At the r²SCAN level, H_i in a-InGaZnO4 (quench rate 270 K/ps) (168-atom model no. 8) (remark: a learned potential made the glass; not checked against measurements; the RPA puts such levels lower in energy) shows a (+1/-1) transition level below the conduction band minimum (most stable site for each charge state, hydride only for charge -1) of -1.00 eV and a CTL (+1/-1) depth from the CBM, most stable site at each charge of -0.50 eV.

At the HSE06 (relaxed in HSE06) level, interstitial O in non-crystalline In-Ga oxide of metal ratio In:Ga = 1:2 (site where the 0 charge state forms a peroxide anion, each O coordinated to two Ga, at 1.90 and 2.05 Å for one O and 1.97 and 2.01 Å for the other) (remark: a learned potential made the glass; not checked against measurements, and a related check on crystals missed; the RPA puts such levels lower in energy; one site in one model; includes a lasting rearrangement of the glass) shows a (0/2−) defect level below the bottom of the conduction band of 1.39 eV.

At the HSE level, amorphous indium gallium zinc oxide (In:Ga:Zn = 1:2:1 in atomic ratio) with interstitial oxygen (at a site where it rests at charge 0 as a peroxide ion, with O bonded to Zn at 2.04 Å, Zn at 2.04 Å, Zn at 2.05 Å, and O bonded to Ga at 2.01 Å, In at 2.20 Å) (remark: a learned potential made the glass; not checked against measurements, and a related check on crystals missed; a single hole may be bound too weakly; one site in one model) shows a (0/−) defect level below the bottom of the conduction band of 0.62 eV and a (0/−) defect level above the top of the valence band of 2.08 eV.